Relaxed structures from a DFT study of Cd on Zn's site at the Zn core of the 30° Shockley partial in ZnTe (F-43m)

They can include metastable forms and reference structures, such as a clean host or a free molecule. Learned potentials proposed many of the starting structures, and made any amorphous part.

The defect in the perfect supercell (CdTe288Zn287), relaxed in r2SCAN:
576
Lattice="22.469 -21.184 0 22.469 21.184 0 0 0 17.2967" pbc="T T T"
Te 22.469 -18.536 0
Zn 24.966 -17.655 0.001
Te 17.476 -15.002 0.001
Te 24.963 -15.007 0.001
Zn 19.973 -14.121 0
Zn 27.459 -14.126 0.001
Te 12.483 -11.473 0
Te 19.971 -11.474 0
Te 27.455 -11.478 0.001
Zn 14.979 -10.591 0
Zn 22.467 -10.593 0
Zn 29.951 -10.596 0.002
Te 14.979 -7.943 0
Te 22.465 -7.945 0
Te 29.926 -7.947 0.012
Zn 9.988 -7.06 0
Zn 17.475 -7.061 0
Zn 24.96 -7.062 0.001
Zn 32.415 -7.061 0.022
Te 9.987 -4.413 0
Te 17.476 -4.414 0
Te 24.965 -4.414 0
Te 32.453 -4.412 0.002
Te 39.948 -4.413 0
Zn 4.995 -3.53 0
Zn 12.484 -3.531 0
Zn 19.973 -3.533 0
Zn 27.461 -3.531 0
Zn 34.938 -3.493 0.022
Te 4.994 -0.883 0
Te 12.484 -0.883 0
Te 19.974 -0.885 0
Te 27.462 -0.883 0
Te 34.944 -0.851 0.012
Te 42.444 -0.881 0
Zn 0.002 0 0.001
Zn 7.491 -0.001 0
Zn 14.98 -0.002 0
Zn 22.47 -0.001 0
Zn 29.958 0.001 0
Zn 37.45 0.009 0.002
Te 7.49 2.646 0
Te 14.98 2.646 0
Te 22.47 2.646 0
Te 29.959 2.649 0
Te 37.449 2.656 0.001
Zn 9.987 3.528 0.001
Zn 17.478 3.526 -0.001
Zn 24.966 3.53 0
Zn 32.453 3.537 0.001
Zn 39.946 3.535 0.001
Te 9.986 6.175 0
Te 17.479 6.173 0
Te 24.967 6.178 -0.001
Te 32.455 6.184 0
Zn 12.483 7.058 0.001
Zn 19.974 7.059 0
Zn 27.463 7.062 0
Zn 34.952 7.064 0
Te 12.483 9.706 0
Te 19.975 9.707 0
Te 27.464 9.71 0
Zn 14.993 10.554 0.021
Zn 22.472 10.592 0
Zn 29.959 10.594 0
Te 22.475 13.24 0
Te 29.961 13.241 0
Zn 17.517 14.122 0.021
Zn 24.971 14.123 -0.001
Te 24.968 16.771 0
Zn 19.975 17.654 0.001
Te 15.051 13.189 0.117
Zn 21.22 -17.654 2.162
Te 21.219 -15.006 2.163
Te 28.71 -15.006 2.162
Zn 16.227 -14.12 2.163
Zn 23.715 -14.124 2.163
Te 16.227 -11.473 2.163
Te 23.713 -11.477 2.163
Te 31.206 -11.475 2.162
Zn 11.235 -10.59 2.162
Zn 18.723 -10.592 2.163
Zn 26.209 -10.594 2.164
Te 11.236 -7.943 2.162
Te 18.722 -7.944 2.162
Te 26.199 -7.946 2.167
Te 33.702 -7.944 2.163
Zn 13.732 -7.061 2.162
Zn 21.218 -7.062 2.162
Zn 28.69 -7.06 2.173
Zn 36.199 -7.061 2.199
Te 6.243 -4.412 2.162
Te 13.732 -4.413 2.162
Te 21.221 -4.415 2.162
Te 28.707 -4.412 2.164
Te 36.199 -4.412 2.163
Zn 8.739 -3.53 2.162
Zn 16.228 -3.532 2.162
Zn 23.717 -3.532 2.162
Zn 31.204 -3.529 2.163
Zn 38.697 -3.53 2.162
Te 1.251 -0.882 2.163
Te 8.739 -0.883 2.162
Te 16.229 -0.884 2.162
Te 23.718 -0.884 2.161
Te 31.205 -0.88 2.164
Te 38.696 -0.882 2.162
Zn 3.747 0.001 2.162
Zn 11.236 -0.002 2.162
Zn 18.726 -0.003 2.161
Zn 26.214 0 2.161
Zn 33.696 0.019 2.173
Zn 41.194 0 2.162
Te 3.746 2.648 2.162
Te 11.235 2.646 2.163
Te 18.726 2.644 2.161
Te 26.215 2.648 2.161
Te 41.193 2.648 2.162
Te 33.7 2.663 2.167
Zn 6.242 3.53 2.162
Zn 13.732 3.527 2.163
Zn 21.222 3.528 2.161
Zn 28.71 3.532 2.162
Zn 36.2 3.536 2.164
Te 13.733 6.174 2.163
Te 21.223 6.176 2.161
Te 28.711 6.179 2.161
Te 36.2 6.183 2.163
Zn 16.235 7.04 2.17
Zn 8.738 7.06 2.162
Zn 23.719 7.06 2.161
Zn 31.206 7.065 2.162
Te 16.242 9.683 2.18
Te 23.72 9.708 2.161
Te 31.207 9.712 2.162
Zn 11.234 10.591 2.162
Zn 18.732 10.586 2.166
Zn 26.216 10.592 2.161
Te 18.754 13.235 2.18
Te 26.218 13.24 2.161
Zn 21.243 14.123 2.17
Zn 28.714 14.124 2.161
Te 21.226 16.771 2.163
Zn 23.721 17.655 2.163
Te 22.469 -18.536 4.324
Zn 24.966 -17.654 4.324
Te 17.475 -15.005 4.324
Te 24.965 -15.006 4.324
Zn 19.971 -14.123 4.325
Zn 27.462 -14.123 4.324
Te 12.482 -11.472 4.324
Te 19.97 -11.476 4.325
Te 27.461 -11.475 4.324
Zn 14.979 -10.591 4.324
Zn 22.466 -10.593 4.325
Zn 29.958 -10.592 4.324
Te 14.978 -7.944 4.324
Te 22.462 -7.946 4.326
Te 29.954 -7.944 4.325
Zn 9.989 -7.06 4.324
Zn 17.474 -7.062 4.324
Zn 24.956 -7.061 4.328
Zn 32.452 -7.061 4.324
Te 9.988 -4.412 4.324
Te 17.476 -4.414 4.324
Te 24.963 -4.413 4.325
Te 32.454 -4.412 4.324
Te 39.946 -4.414 4.324
Zn 4.996 -3.529 4.324
Zn 12.484 -3.531 4.324
Zn 19.972 -3.533 4.323
Zn 27.459 -3.529 4.325
Zn 34.95 -3.528 4.324
Te 4.995 -0.882 4.324
Te 12.484 -0.883 4.324
Te 19.974 -0.886 4.323
Te 27.46 -0.882 4.325
Te 34.95 -0.879 4.325
Te 42.442 -0.883 4.324
Zn 0.001 0 4.324
Zn 7.491 0.001 4.324
Zn 14.98 -0.002 4.324
Zn 22.469 -0.002 4.323
Zn 29.956 0.002 4.325
Zn 37.447 0.001 4.324
Te 7.491 2.648 4.324
Te 14.981 2.645 4.324
Te 22.471 2.646 4.323
Te 37.447 2.649 4.324
Te 29.957 2.65 4.325
Zn 9.987 3.53 4.324
Zn 17.48 3.519 4.326
Zn 24.966 3.53 4.323
Zn 32.451 3.539 4.328
Zn 39.944 3.531 4.324
Te 9.987 6.179 4.324
Te 17.484 6.165 4.33
Te 24.968 6.178 4.323
Te 32.453 6.185 4.326
Zn 12.485 7.06 4.324
Zn 19.978 7.056 4.325
Zn 27.463 7.062 4.323
Zn 34.951 7.064 4.325
Te 12.484 9.709 4.324
Te 19.981 9.704 4.327
Te 27.465 9.709 4.323
Zn 14.983 10.586 4.327
Zn 22.476 10.589 4.325
Zn 29.96 10.595 4.323
Te 14.987 13.235 4.344
Te 22.485 13.238 4.33
Te 29.962 13.242 4.323
Zn 17.483 14.122 4.327
Zn 24.977 14.124 4.326
Te 24.969 16.771 4.324
Zn 19.974 17.653 4.324
Zn 21.221 -17.654 6.486
Te 21.22 -15.006 6.486
Te 28.711 -15.005 6.486
Zn 16.226 -14.123 6.486
Zn 23.717 -14.123 6.486
Te 16.226 -11.475 6.486
Te 23.716 -11.475 6.486
Te 31.207 -11.474 6.486
Zn 11.234 -10.59 6.486
Zn 18.722 -10.593 6.486
Zn 26.212 -10.592 6.486
Te 11.235 -7.942 6.486
Te 18.72 -7.945 6.486
Te 26.21 -7.944 6.486
Te 33.701 -7.943 6.486
Zn 13.731 -7.061 6.486
Zn 21.214 -7.062 6.486
Zn 28.707 -7.061 6.486
Zn 36.198 -7.06 6.487
Te 6.244 -4.412 6.486
Te 13.732 -4.414 6.486
Te 21.219 -4.415 6.486
Te 28.709 -4.413 6.486
Te 36.199 -4.411 6.486
Zn 8.74 -3.529 6.486
Zn 16.228 -3.532 6.486
Zn 23.715 -3.53 6.486
Zn 31.205 -3.53 6.486
Zn 38.697 -3.531 6.486
Te 1.249 -0.883 6.486
Te 8.74 -0.882 6.486
Te 16.229 -0.885 6.486
Te 23.716 -0.883 6.486
Te 31.205 -0.882 6.486
Te 38.696 -0.883 6.486
Zn 3.746 0 6.486
Zn 11.236 0 6.486
Zn 18.727 -0.008 6.486
Zn 26.212 0.001 6.486
Zn 33.702 0.003 6.486
Zn 41.193 -0.001 6.486
Te 3.745 2.648 6.486
Te 11.236 2.648 6.486
Te 18.729 2.638 6.486
Te 26.213 2.649 6.486
Te 41.193 2.648 6.486
Te 33.702 2.651 6.486
Zn 6.242 3.531 6.486
Zn 13.733 3.529 6.486
Zn 21.224 3.526 6.486
Zn 28.709 3.533 6.486
Zn 36.199 3.532 6.486
Te 13.733 6.177 6.486
Te 21.227 6.174 6.486
Te 28.71 6.18 6.486
Te 36.199 6.18 6.486
Zn 8.739 7.061 6.486
Zn 16.232 7.054 6.486
Zn 23.722 7.059 6.486
Zn 31.204 7.068 6.486
Te 16.234 9.702 6.486
Te 23.724 9.706 6.486
Te 31.206 9.714 6.486
Zn 11.235 10.592 6.486
Zn 18.73 10.588 6.486
Zn 26.219 10.592 6.486
Te 18.734 13.237 6.486
Te 26.225 13.239 6.486
Zn 21.229 14.122 6.486
Zn 28.718 14.125 6.486
Te 21.223 16.77 6.486
Zn 23.72 17.653 6.486
Te 22.469 -18.536 8.648
Zn 24.966 -17.654 8.648
Te 17.475 -15.005 8.648
Te 24.965 -15.006 8.648
Zn 19.971 -14.123 8.648
Zn 27.462 -14.123 8.648
Te 12.482 -11.473 8.648
Te 19.97 -11.476 8.648
Te 27.461 -11.475 8.648
Zn 14.979 -10.591 8.648
Zn 22.466 -10.593 8.647
Zn 29.958 -10.592 8.648
Te 14.978 -7.944 8.648
Te 22.462 -7.946 8.647
Te 29.954 -7.944 8.647
Zn 9.989 -7.06 8.649
Zn 17.474 -7.062 8.649
Zn 24.956 -7.061 8.644
Zn 32.452 -7.061 8.648
Te 9.988 -4.413 8.648
Te 17.476 -4.414 8.649
Te 24.963 -4.413 8.647
Te 32.454 -4.412 8.648
Te 39.946 -4.414 8.648
Zn 4.996 -3.529 8.648
Zn 12.484 -3.531 8.648
Zn 19.972 -3.533 8.649
Zn 27.459 -3.529 8.647
Zn 34.95 -3.528 8.648
Te 4.995 -0.882 8.648
Te 12.484 -0.883 8.648
Te 19.974 -0.886 8.65
Te 27.46 -0.882 8.647
Te 34.95 -0.879 8.647
Te 42.442 -0.883 8.648
Zn 0.001 0 8.648
Zn 7.492 0.001 8.648
Zn 14.98 -0.002 8.648
Zn 22.469 -0.002 8.649
Zn 29.956 0.002 8.647
Zn 37.447 0.001 8.648
Te 7.491 2.648 8.648
Te 14.981 2.645 8.648
Te 22.471 2.646 8.649
Te 37.447 2.649 8.648
Te 29.957 2.65 8.647
Zn 9.987 3.53 8.648
Zn 17.48 3.519 8.646
Zn 24.966 3.53 8.649
Zn 32.451 3.539 8.644
Zn 39.944 3.531 8.648
Te 9.987 6.179 8.648
Te 17.484 6.165 8.642
Te 24.968 6.178 8.649
Te 32.453 6.185 8.647
Zn 12.485 7.06 8.648
Zn 19.978 7.056 8.647
Zn 27.463 7.062 8.649
Zn 34.951 7.064 8.647
Te 12.484 9.709 8.648
Te 19.981 9.704 8.645
Te 27.465 9.709 8.649
Zn 14.983 10.586 8.645
Zn 22.476 10.589 8.647
Zn 29.96 10.595 8.649
Te 14.987 13.235 8.629
Te 22.485 13.238 8.642
Te 29.962 13.242 8.649
Zn 17.483 14.122 8.645
Zn 24.977 14.124 8.646
Te 24.969 16.771 8.648
Zn 19.974 17.653 8.648
Zn 21.22 -17.654 10.81
Te 21.219 -15.006 10.81
Te 28.71 -15.006 10.81
Zn 16.227 -14.12 10.809
Zn 23.715 -14.124 10.81
Te 16.227 -11.473 10.81
Te 23.713 -11.477 10.809
Te 31.206 -11.475 10.81
Zn 11.235 -10.59 10.81
Zn 18.723 -10.592 10.81
Zn 26.209 -10.594 10.809
Te 11.236 -7.943 10.811
Te 18.722 -7.944 10.81
Te 26.199 -7.946 10.806
Te 33.702 -7.944 10.81
Zn 13.732 -7.061 10.811
Zn 21.218 -7.062 10.81
Zn 28.69 -7.06 10.799
Zn 36.199 -7.061 10.774
Te 6.243 -4.412 10.81
Te 13.732 -4.413 10.81
Te 21.221 -4.415 10.811
Te 28.707 -4.412 10.808
Te 36.199 -4.412 10.81
Zn 8.739 -3.53 10.81
Zn 16.228 -3.532 10.811
Zn 23.717 -3.532 10.81
Zn 31.204 -3.529 10.809
Zn 38.697 -3.53 10.81
Te 1.251 -0.882 10.81
Te 8.739 -0.883 10.81
Te 16.229 -0.884 10.811
Te 23.718 -0.884 10.811
Te 31.204 -0.88 10.808
Te 38.696 -0.882 10.81
Zn 3.747 0 10.81
Zn 11.236 -0.002 10.81
Zn 18.725 -0.004 10.811
Zn 26.214 0 10.811
Zn 33.695 0.019 10.799
Zn 41.194 0 10.811
Te 3.746 2.648 10.81
Te 11.235 2.646 10.81
Te 18.726 2.644 10.811
Te 26.215 2.648 10.811
Te 41.193 2.648 10.81
Te 33.7 2.663 10.806
Zn 6.242 3.53 10.81
Zn 13.732 3.527 10.81
Zn 21.222 3.528 10.811
Zn 28.71 3.532 10.81
Zn 36.2 3.536 10.808
Te 13.733 6.174 10.809
Te 21.223 6.176 10.811
Te 28.711 6.179 10.811
Te 36.2 6.183 10.809
Zn 16.235 7.04 10.802
Zn 8.738 7.06 10.811
Zn 23.719 7.06 10.811
Zn 31.206 7.065 10.81
Te 16.242 9.683 10.793
Te 23.72 9.708 10.811
Te 31.207 9.712 10.811
Zn 11.234 10.591 10.81
Zn 18.732 10.586 10.806
Zn 26.216 10.592 10.811
Te 18.754 13.235 10.793
Te 26.218 13.24 10.811
Zn 21.243 14.123 10.802
Zn 28.714 14.124 10.811
Te 21.226 16.771 10.809
Zn 23.721 17.655 10.81
Te 15.051 13.189 12.856
Te 22.469 -18.536 12.972
Zn 24.966 -17.655 12.972
Te 17.476 -15.002 12.972
Te 24.963 -15.007 12.972
Zn 19.973 -14.121 12.972
Zn 27.459 -14.126 12.971
Te 12.483 -11.473 12.972
Te 19.971 -11.474 12.972
Te 27.455 -11.478 12.971
Zn 14.979 -10.591 12.972
Zn 22.467 -10.593 12.972
Zn 29.951 -10.596 12.97
Te 14.979 -7.943 12.972
Te 22.465 -7.945 12.972
Te 29.926 -7.947 12.96
Zn 9.988 -7.06 12.973
Zn 17.475 -7.061 12.972
Zn 24.96 -7.062 12.972
Zn 32.415 -7.061 12.951
Te 9.987 -4.413 12.972
Te 17.476 -4.414 12.972
Te 24.965 -4.414 12.972
Te 32.453 -4.412 12.971
Te 39.948 -4.413 12.972
Zn 4.995 -3.53 12.972
Zn 12.484 -3.531 12.972
Zn 19.973 -3.533 12.973
Zn 27.461 -3.531 12.972
Zn 34.938 -3.493 12.95
Te 4.994 -0.883 12.972
Te 12.484 -0.883 12.972
Te 19.974 -0.885 12.973
Te 27.462 -0.883 12.972
Te 34.944 -0.851 12.96
Te 42.444 -0.881 12.972
Zn 0.003 0 12.972
Zn 7.491 -0.001 12.972
Zn 14.98 -0.002 12.973
Zn 22.47 -0.001 12.973
Zn 29.958 0.001 12.972
Zn 37.45 0.009 12.97
Te 7.49 2.646 12.972
Te 14.98 2.646 12.972
Te 22.47 2.646 12.973
Te 29.959 2.649 12.972
Te 37.449 2.656 12.971
Zn 9.987 3.527 12.972
Zn 17.478 3.526 12.973
Zn 24.966 3.53 12.973
Zn 32.453 3.537 12.972
Zn 39.946 3.535 12.971
Te 9.986 6.175 12.972
Te 17.479 6.173 12.973
Te 24.967 6.178 12.973
Te 32.455 6.184 12.972
Zn 12.483 7.058 12.972
Zn 19.974 7.059 12.972
Zn 27.463 7.062 12.973
Zn 34.952 7.064 12.972
Te 12.483 9.706 12.972
Te 19.975 9.707 12.973
Te 27.464 9.71 12.973
Zn 14.993 10.554 12.952
Zn 22.472 10.592 12.972
Zn 29.959 10.594 12.973
Te 22.475 13.24 12.972
Te 29.961 13.241 12.973
Zn 17.516 14.122 12.951
Zn 24.971 14.123 12.973
Te 24.968 16.771 12.972
Zn 19.975 17.654 12.971
Zn 21.226 -17.647 15.134
Te 21.222 -15.001 15.134
Te 28.701 -15.016 15.134
Zn 16.228 -14.121 15.134
Zn 23.718 -14.122 15.134
Te 16.227 -11.473 15.134
Te 23.715 -11.475 15.135
Te 31.183 -11.499 15.134
Zn 11.235 -10.59 15.134
Zn 18.723 -10.592 15.135
Zn 26.211 -10.593 15.135
Te 33.563 -7.994 15.135
Te 11.236 -7.943 15.134
Te 18.722 -7.944 15.135
Te 26.205 -7.945 15.135
Zn 13.732 -7.061 15.134
Zn 21.218 -7.062 15.134
Zn 28.701 -7.061 15.134
Cd 36.198 -7.06 15.135
Te 6.243 -4.413 15.134
Te 13.732 -4.413 15.134
Te 21.221 -4.415 15.135
Te 28.709 -4.413 15.135
Te 36.2 -4.264 15.135
Zn 8.739 -3.53 15.134
Zn 16.228 -3.532 15.134
Zn 23.717 -3.532 15.135
Zn 31.206 -3.53 15.134
Zn 38.723 -3.494 15.134
Te 1.248 -0.884 15.134
Te 8.739 -0.883 15.134
Te 16.229 -0.884 15.134
Te 23.718 -0.884 15.134
Te 31.207 -0.881 15.134
Te 38.711 -0.852 15.134
Zn 3.745 -0.003 15.134
Zn 11.236 -0.001 15.134
Zn 18.726 -0.003 15.135
Zn 26.214 0 15.134
Zn 33.7 0.01 15.134
Zn 41.207 0.017 15.134
Te 3.742 2.644 15.134
Te 11.235 2.647 15.135
Te 18.727 2.644 15.134
Te 26.215 2.648 15.134
Te 33.702 2.657 15.134
Te 41.199 2.661 15.134
Zn 6.238 3.522 15.135
Zn 13.732 3.529 15.134
Zn 21.222 3.529 15.134
Zn 28.711 3.532 15.134
Zn 36.2 3.535 15.134
Te 13.732 6.177 15.134
Te 21.222 6.177 15.134
Te 28.711 6.179 15.134
Te 36.2 6.183 15.134
Zn 8.727 7.042 15.134
Zn 16.23 7.057 15.135
Zn 23.718 7.061 15.134
Zn 31.206 7.065 15.134
Te 16.23 9.704 15.134
Te 23.719 9.709 15.134
Te 31.207 9.712 15.134
Zn 11.209 10.555 15.135
Zn 18.727 10.59 15.134
Zn 26.216 10.592 15.134
Te 18.729 13.239 15.134
Te 26.218 13.24 15.134
Zn 21.225 14.122 15.134
Zn 28.713 14.124 15.134
Te 21.222 16.77 15.134
Zn 23.719 17.652 15.134
